Calculated properties

- transition state of the gas-phase protolysis Cu(Me-amd) + N2H4 → Cu(NH2NH) + HMe-amd, singlet path; HMe-amd: N,N'-dimethylacetamidine, Me-amd: N,N'-dimethylacetamidinate: ωB97X-D3(BJ) magnitude of the imaginary vibrational frequency 1206 cm^-1, total Hirshfeld charge of the reactant 1 fragment 0.14 e
- gas-phase silylation TS for TiBr₄ + Si₂Cl₆ → Ti(SiCl₃)Br₃ + SiBrCl₃, singlet pathway: ωB97X-D3(BJ) magnitude of the imaginary vibrational frequency 109 cm^-1, length of the additional Ti-Si bond between the two reactants 3.08 Å, Ti-Si Mayer bond order (extra bond between the reactants) 0.18, length of the additional Ti-Cl bond between the two reactants 2.57 Å, Ti-Cl Mayer bond order (extra bond between the reactants) 0.45, total Hirshfeld charge of the reactant 1 fragment 0.00 e
- gas-phase oxidative-addition TS for IrCl₃ + H₂ → IrH₂Cl₃, step 2 of 2 on the triplet surface: ωB97X-D3(BJ) magnitude of the imaginary vibrational frequency 1830 cm^-1, total Hirshfeld charge of the reactant 1 fragment -0.08 e, net spin population on the first reactant fragment 1.94
- gas-phase silylation TS for Rh(CH₂CHCH₂)₃ + SiH₄ → Rh(CH₂CHCH₂)₂(SiH₃) + CH₃CHCH₂, singlet pathway: ωB97X-D3(BJ) magnitude of the imaginary vibrational frequency 736 cm^-1, length of the additional Rh-H bond between the two reactants 1.58 Å, Rh-H Mayer bond order (extra bond between the reactants) 0.53, total Hirshfeld charge of the reactant 1 fragment 0.11 e